DFT results

With r²SCAN+rVV10, we obtain for the band of the Si-O stretch of O bonded to Mo and Si (one mode per cell) at the reacting site after the step O-MoOCl3* + H2O → O-MoOCl2(OH)* + HCl (earlier: MoOCl4 binds at O-H and loses Cl as HCl) on hydroxylated α-cristobalite SiO2(101) (single silanols, 4.9 OH/nm²) (lateral cell size 1.6 nm²) (remark: not checked against measurements; the product may have lower forms) an integrated IR absorption intensity per cell, polarised along the surface normal of 260 km/mol.